Simulation summary

1. Zn_Si at the Σ11 (113)[11̄0] symmetric tilt grain boundary in CaF2-type CoSi₂, one solute atom per 0.94 nm²: RPBE (remark: not checked against measurements) segregation energy from a substitutional site in bulk CoSi2 (negative if bound) (most stable site) -0.94 eV